Simulation summary

We ran PBEsol on Ti3WRu2 in No. 123 and found that its density of electronic states g(E) within roughly 0.2 eV on either side of the Fermi level is 0.577 states/eV per atom, its shear modulus (VRH average) is 98.29 GPa, its Hill-averaged Young's modulus is 257.3 GPa, its second-order elastic constant C11 is 377.3 GPa, its second-order elastic constant C12 is 161.0 GPa and its second-order elastic constant C13 is 144.2 GPa.
When wolframite-type indium orthovanadate in No. 13 (+0.75% equibiaxial strain in (100)) is calculated with r2SCAN, the E_strained − E_unstrained is 0.980 meV per atom and the average in-plane stress (tensile positive) is 1.900 GPa.
We ran r2SCAN on BaBe2As2 in No. 139 and found that its density ρ is 5.108 g/cc, its nearest-neighbor distance averaged over all atoms is 2.549 angstrom, its a is 3.871 angstrom, its unit-cell parameter c is 13.24 angstrom and its avg. NN distance at the As site (4 neighbors) is 2.339 angstrom.
We ran r2SCAN on Mg3Ta2O8 in No. 166 and found that its density ρ is 6.012 g/cc, its nearest-neighbor distance averaged over all atoms is 1.910 angstrom, its a is 6.087 angstrom, its unit-cell parameter c is 14.53 angstrom and its avg. NN distance at the Ta site (4 neighbors) is 1.860 angstrom.